First-principles data

## Ag2GeBr6 [R-3]
GW (G0W0 from r2SCAN) results
calculated band gap: 1.98 eV

## BaBeF4 [Pnma]
DD-r2SCANH with spin-orbit coupling results
calculated band gap: 13.48 eV

## HgAgCs₂F₆ [I4/mmm]
r²SCAN results
calculated band gap: 0.79 eV

## LiCu2PS4 [Pmn21]
HSE results
calculated band gap: 2.77 eV

## SnPb₂IF₅ [P4mm]
optB86b-vdW results
calculated band gap: 2.52 eV

## BeMgSc₂ [Fm-3m]
r²SCAN results
calculated band gap: 0.00 eV

## PbTl₃Cl₅ [P4₁]
HSE results
calculated band gap: 3.93 eV

## HgBi₂Se₄ [C2/m]
r2SCAN+rVV10 results
calculated band gap: 0.87 eV